Calculated properties

According to HSE06, Au3Ag3Sn2 in P-6m2, No. 187 has a near-Fermi-level density of states (DOS, window half-width ≈ 0.2 eV) of 0.214 states/eV per atom.
At the PBEsol level, YCu2Ga2 in I4/mmm, No. 139 shows a near-Fermi-level density of states (DOS, window half-width ≈ 0.2 eV) of 0.457 states/eV per atom, a G_VRH of 40.98 GPa, an E_Hill of 108.8 GPa, a single-crystal elastic constant C11 of 159.3 GPa, a single-crystal elastic constant C12 of 60.21 GPa and a single-crystal elastic constant C13 of 94.16 GPa.
At the rVV10 level, TiSe3 in P21/m (+3.6% shear strain between [010] and [100]) shows a near-Fermi-level density of states (DOS, window half-width ≈ 0.2 eV) of 0.195 states/eV per atom, a ΔE vs. the undeformed cell of 1.784 meV per atom and a stress in shear of 0.741 GPa.
At the LDA level, Sc2Zn3Al in Cm, No. 8 shows a near-Fermi-level density of states (DOS, window half-width ≈ 0.2 eV) of 0.734 states/eV per atom.
At the TPSS level, Hf4NiCu in P4/mmm, No. 123 shows a near-Fermi-level density of states (DOS, window half-width ≈ 0.2 eV) of 0.647 states/eV per atom.
According to r²SCAN+rVV10, Sc3AlSi2 in Immm (+1.12% shear strain between [100] and [010]) has a near-Fermi-level density of states (DOS, window half-width ≈ 0.2 eV) of 0.541 states/eV per atom, a ΔE vs. the undeformed cell of 0.786 meV per atom and a stress in shear of 1.205 GPa.
At the PBEsol level, IrIn6 in P4/mmm, No. 123 (at 4 GPa) (remark: doubtful) shows a near-Fermi-level density of states (DOS, window half-width ≈ 0.2 eV) of 0.435 states/eV per atom.
At the vdW-DF3-opt1 level, Ta4WMoAg2 in Amm2 shows a near-Fermi-level density of states (DOS, window half-width ≈ 0.2 eV) of 0.778 states/eV per atom.